Na2AuCl (Fm-3m) | HSEsol | average volume per atom 22.4 Å³ per atom
Cs₂AgInCl₆ double perovskite | r2SCAN+D3(BJ) | mean electronic dielectric constant ε∞ 3.419 | directionally averaged long-wavelength refractive index 1.849 | optical anisotropy Δn (ne − no) 0.000